Crystal; Symmetry; System; Method; Remark; Net moment [μB/atom]
Fe3Co3Pt2Ni2(110); P4mm, tetragonal; film thickness 7.9 Å; HSE06; -; 1.78
Rh5Ni4; I4/mmm; -; HSE06; -; 1.04
Fe2CoNi3; P-3m1, trigonal; -; r2SCAN; -; 1.59
TiTa2Te4(110); C2/m, monoclinic; film thickness 3.5 Å; HSE06; -; 0.29
Co3Cu; -; (11-20) film, about 7 Å thick ({110} on the underlying cubic axes), with Pd for the outermost Cu; HSE06; -; 1.49
FePdNi3; P-1, triclinic; -; r2SCAN-L; -; 1.04
Nb2VO6; C2/m; -; PBEsol; -; 0.33
La2NiTiO6; R-3, rhombohedral; -; PBEsol; not the ground state; 0.20
RuRh3Co2(11-20); P3m1, trigonal; film thickness 6.6 Å; HSE06; -; 1.52
Ca2AlCrF10; P-1; -; PBEsol+U; -; 0.21
FePd2Zn(110); P4/mmm, tetragonal; film thickness 3.9 Å; r2SCAN; -; 0.86
Al3VO6; Cm, monoclinic; -; r2SCAN; -; 0.20